Computed values

bare Ru(0001) surface relative to amorphous Ta2O5 with 4.7 OH nm⁻², initial uptake of (2,4-dimethylpentadienyl)(ethylcyclopentadienyl)ruthenium with no inhibitor, precursor gas at 10 Pa by transition-state theory on r²SCAN+rVV10 (no better than guessing on published processes) (remark: this method missed its lab check on sticking probabilities; first steps on ideal surfaces, not a film's selectivity; one patch of a glass that a learned potential made; the limits are for a further step that takes 1 s or no time; the slab has a lower form; this approach missed its lab check on selectivity; uptake on Ru(0001) may be too high; uptake on Ta2O5 may be too low) → lower limit of log10 of the uptake-rate ratio Ru(0001)/Ta2O5 at 150 °C 0.0, lower limit of log10 of the uptake-rate ratio Ru(0001)/Ta2O5 at 250 °C 5.5, lower limit of log10 of the uptake-rate ratio Ru(0001)/Ta2O5 at 350 °C 5.3, upper bound of log_10(r_Ru(0001)/r_Ta2O5), r = uptake rate, at 150 °C 8.2, upper bound of log_10(r_Ru(0001)/r_Ta2O5), r = uptake rate, at 250 °C 8.4, upper bound of log_10(r_Ru(0001)/r_Ta2O5), r = uptake rate, at 350 °C 7.2